## RuAl (Pm-3m), free-standing 0.63 nm thick (110) film, 3 atomic layers, with 7.9 O atoms/nm² adsorbed in an ordered layer on the top face
r2SCAN meta-GGA results
remark: not checked against measurements; magnetic here, unlike the bulk, perhaps spuriously
energy of adsorption per oxygen atom from 1/2 O2, negative when bound, neglecting zero-point vibrations: -3.29 eV

## rock-salt MgO with 2 Ba for Mg in 16 formula units, one quasi-random cell, stress-free, space group Fmm2, pseudocubic axes a ≤ b ≤ c
PBEsol on r²SCAN+rVV10 geometries results
remark: this method missed its lab check; the rock-salt cell is partly reconstructed
a-axis high-frequency permittivity ε∞: 3.53
optical dielectric constant along the b axis: 3.62
optical-frequency dielectric constant for E ∥ c: 3.62

## Hf-doped 2H-WSe2 monolayer (free-standing) with Hf replacing W and a neighbouring adsorbed H atom
HSE06 hybrid DFT results
remark: the same atoms are lower as another defect; such values missed their lab check
(0/-) level relative to the valence band maximum: 0.67 eV
(0/-) level's depth below the conduction band minimum: 1.41 eV
absolute (0/-1) transition level (vacuum level = 0): -4.81 eV

## Zr(NMe2)4 adsorbed on Si(100)-(2×1), with one OH and one H on each dimer, and every OH on the same side of the row, coverage 0.85 per nm², intact
r²SCAN+rVV10 results
remark: at best metastable, as a reacted form is lower in r2SCAN+rVV10
adsorption-induced deformation energy of the surface: 0.24 eV
distortion energy of the adsorbate, E_dist,ads: 0.47 eV
interaction energy of the deformed adsorbate and surface: -1.95 eV
E_ads,nl (nonlocal dispersion part of the adsorption energy): -0.64 eV

## clean (110) facet of Mo, butanethiol adsorbed, 1.12 nm² cell
r²SCAN+rVV10 results
closest S···Mo contact, S of the molecule to Mo of the surface: 2.42 angstrom
sum of the Bader net atomic charges over the adsorbed molecule: -0.24 e

## an isolated pair of neutral N and Cl atoms, lowest electronic state found, head-on collision, by centre-of-mass energy
scalar-relativistic r²SCAN results
remark: not checked against measurements
distance of closest approach at 1 eV: 1.236 angstrom
distance of closest approach at 3 eV: 1.185 angstrom
distance of closest approach at 10 eV: 1.075 angstrom
distance of closest approach at 30 eV: 0.930 angstrom
distance of closest approach at 100 eV: 0.736 angstrom
distance of closest approach at 300 eV: 0.519 angstrom

## In2O3 in the amorphous phase, O atom (bonded to 4 In; 2.91 Å from the defect) at interstitial H (charge +1; as a hydroxyl; nearest metals In at 2.5 Å, In at 2.6 Å, In at 2.7 Å, In at 2.8 Å and In at 3.0 Å)
HSE06 on r²SCAN geometries results
remark: such values missed their lab check; a learned potential made the glass
oxygen-17 quadrupolar coupling C_Q: -2.20 MHz

## bare Mo(110) versus amorphous Al2O3 with 7.2 OH per nm², initial uptake of GaCl3 with no inhibitor, precursor at 10 Pa
transition-state theory on r²SCAN+rVV10 (no better than guessing on published processes) results
remark: this method missed its lab check on sticking probabilities; first steps on ideal surfaces, not a film's selectivity; one patch of a glass that a learned potential made; the slab has a lower form; this approach missed its lab check on selectivity; uptake on Al2O3 may be too high; uptake on Mo(110) may be too high
log10(R_Mo(110)/R_Al2O3) for uptake at 150 °C: 0.0
log10(R_Mo(110)/R_Al2O3) for uptake at 250 °C: 0.0
log10(R_Mo(110)/R_Al2O3) for uptake at 350 °C: 0.0

## zinc-blende BN, Fe-on-B substitution, neutral, 5 unpaired electrons, 1e20 defects/cm³
r²SCAN + T-matrix and Boltzmann transport results
remark: this method missed its lab check; leaves out scattering by the defect's spin or reorientation
300 K lattice thermal conductivity with phonon MFPs boundary-limited to 20 nm: 55.7 W/m·K
300 K lattice thermal conductivity with phonon MFPs boundary-limited to 100 nm: 132 W/m·K
300 K lattice thermal conductivity with phonon MFPs boundary-limited to 1000 nm: 223 W/m·K

## gas-phase electron-impact dissociative ionization PCl2 + e⁻ → Cl⁺ + PCl + 2e⁻
B2GP-PLYP-D3(BJ)//ωB97X-D3(BJ) results
remark: not checked against measurements
thermochemical threshold at 0 K: 16.12 eV

## a-InGaZnO (In:Ga:Zn = 1:1:4), O atom (neighbours Zn at 1.87 Å (which has 4 O), Zn at 1.89 Å (4 O), Zn at 1.89 Å (5 O); 1.98 Å from the defect) at an O vacancy (charge +2; the missing O was bonded to 1 Ga and 3 Zn; nearest metals Zn at 1.8 Å, Zn at 2.3 Å, Zn at 2.3 Å, Ga at 2.3 Å and Ga at 3.2 Å)
LAK on r²SCAN geometries results
remark: such values missed their lab check; a learned potential made the glass; includes a lasting rearrangement of the glass
oxygen-17 quadrupolar coupling C_Q: 3.35 MHz
η (EFG): 0.25

## a-InGaZnO (In:Ga:Zn = 2:1:3), O atom (bonded to 1 Ga and 3 Zn; to 1 In, 1 Ga and 2 Zn without the defect; 3.63 Å from the defect) at interstitial H (charge -1; as H on metal; nearest metals In at 1.8 Å, In at 2.5 Å, In at 2.9 Å, In at 3.2 Å and Zn at 3.3 Å)
r2SCAN meta-GGA results
remark: not checked against measurements; a learned potential made the glass; usually not the lowest form at this charge; without the cell's charged background, about 0.2 eV higher per unit of positive charge; with the core hole its sign may differ
initial-state oxygen 1s core-electron binding energy minus its mean value in the film without defects: 0.05 eV
O 1s binding energy shift in the initial-state approximation, relative to the same atom without the defect: -0.07 eV

## low-density a-InGaZnO4 model with ρ = 4.75 g·cm⁻³, O atom (bonded to 1 In, 1 Ga and 2 Zn at 1.88 to 2.29 Å), defect-free, quenched sample 1
r2SCAN meta-GGA results
remark: such values missed their lab check; a learned potential made the glass
oxygen-17 quadrupolar coupling C_Q: -3.41 MHz
η (EFG): 0.67

## loss of F⁻ from SiH3F on gas-phase electron attachment to leave neutral SiH3
ωB97M-V//ωB97X-D3(BJ) results
remark: not checked against measurements
thermochemical threshold at 0 K: 3.11 eV

## α-Al2O3, Si-on-Al substitution, charge 0, spin 1/2, about C3 symmetry, nucleus: Al with 6 O at 1.92 Å, 2.81 Å from the atom with the most spin
DD-PBE0 on HSE06 geometries results
remark: this charge is never the stable one
e²qQ/h of ²⁷Al: 1.77 MHz
Voronoi spin population of the atom: 0.000 electrons

## cubic Ir (Fm-3m, cubic), free-standing [111] nanowire (d = 0.57 nm), 12 atoms per repeat, 300 K, current along the wire
PBEsol on rescaled r²SCAN geometries results
remark: not checked against measurements; functionals differ widely on its moments; very sensitive to the Fermi level
ballistic conductance Gb: 2.32 G₀
area-normalized ballistic conductance: 0.705 ×10¹⁵ S/m²
area-normalized ballistic conductance relative to bulk: 0.366
conductivity normalised by its bulk value at the same constant τ: 0.0881
relative contribution of the majority spin channel to the total ballistic conductance: 44 %

## 2H-AlN, interstitial C atom, charge -2, no free-carrier scattering, 1e20 defects/cm³, 300 K, relaxation-time approximation
PBEsol (partly with r²SCAN force constants) + T-matrix and Boltzmann transport results
remark: the same calculation in r2SCAN missed its lab check on dopants that give free carriers; the defect's scattering is probably a little low; from a small supercell, whose images affect the defect strongly
frequency below which phonons contribute 50% of κL: 3.2 THz
phonon mean free path Λ corresponding to a normalized cumulative thermal conductivity of 50%: 330 nm

## ZrO2 (Pca2₁) doped with Si at 6.25% of the cation sublattice, (111) film at -2% biaxial strain, one quasi-random Zr30Si2O64 cell, lowest unconstrained path found for polarization reversal in 32 formula units
r²SCAN+rVV10 results
remark: not checked against measurements; the polar phase is strongly distorted; may be too low
barrier height for polarization switching: 51.9 meV per formula unit

## OH-functionalized amorphous Ta2O5 (4.7 groups/nm²), reaction O-H* + HfCl4 → O-HfCl3* + HCl (first ligand exchange), 1.27 nm² cell
HSE06-D3(BJ)//r²SCAN+rVV10 results
remark: not checked against measurements; one patch of a glass that a learned potential made; other bonds change too
reaction energy from separated reactants to separated products: -1.58 eV
energy of desorption of the volatile reaction product: 0.46 eV

## CrB-type ZrAl (Cmcm), (010) top surface, current in that plane and perpendicular to [100], single crystal with fully diffuse surfaces
r²SCAN + a Boltzmann size-effect model results
remark: not checked against measurements; its bulk resistivity comes from a calculation that missed its lab check
ρ_film (5 nm, 295 K): 55.1 uOhm cm
ρ_film (10 nm, 295 K): 48.7 uOhm cm
ρ_film (20 nm, 295 K): 45.4 uOhm cm

## loss of Br⁻ from CoClBr2 on gas-phase electron attachment to leave neutral CoClBr
PBE0-D3(BJ)//ωB97X-D3(BJ) results
remark: not checked against measurements
thermochemical threshold at 0 K: -1.81 eV

## indium gallium oxide (amorphous, 1 In per 1 Ga), In atom (neighbours O at 2.05, 2.06, 2.16, 2.25 and 2.42 Å; nearest metal Ga at 3.04 Å; 2.44 Å from the defect) at an O vacancy (charge +1; the missing O was bonded to 3 In; nearest metals In at 2.0 Å, In at 2.0 Å, In at 2.4 Å, Ga at 3.2 Å and In at 3.5 Å)
r2SCAN meta-GGA results
remark: a learned potential made the glass; this form is never the stable one in HSE06
l = 0 component of the spin population in the atom's PAW augmentation sphere: 0.007 electrons
spin-up minus spin-down p occupancy of the atom's PAW sphere: 0.002 electrons
d-orbital spin population in the atom's PAW sphere: 0.001 electrons

## gas-phase ion-pair formation e⁻ + EtCOOH → C2H5⁺ + HOCO⁻ + e⁻, parent molecule: propionic acid
PBE0-D3(BJ)//ωB97X-D3(BJ) results
remark: not checked against measurements
thermochemical threshold at 0 K: 10.79 eV

## gaseous SnF4(SMe2), name: (dimethyl sulfide)tetrafluorotin
binary-encounter-Bethe (BEB) theory on Hartree-Fock orbitals with an ωB97M-V threshold results
remark: not checked against measurements
Maxwellian electron-impact ionization rate coefficient at Te = 2 eV: 9.8e-17 m³/s
Maxwellian electron-impact ionization rate coefficient at Te = 3 eV: 1.1e-15 m³/s
Maxwellian electron-impact ionization rate coefficient at Te = 5 eV: 9.9e-15 m³/s
Maxwellian electron-impact ionization rate coefficient at Te = 10 eV: 6.9e-14 m³/s